| crystal | space group | system | theory | 0–0 transition energy for electron capture starting from charge state +1 [eV] | reorganization energy for electron capture by the q = +1 defect [eV] | average phonon energy for electron capture in charge state +1 [meV] | configuration-coordinate crossing-point barrier for electron capture by the +1 charge state [eV] | peak photon energy emitted if electron capture by the +1 charge state is radiative [eV] | luminescence band width at room temperature for capture of an electron by the defect with charge +1 [eV] |
|---|---|---|---|---|---|---|---|---|---|
| Cu2O | Pn-3m | B on Cu's site | hybrid DFT (HSE06) | 1.54 | 0.86 | 29 | 0.14 | 0.68 | 0.52 |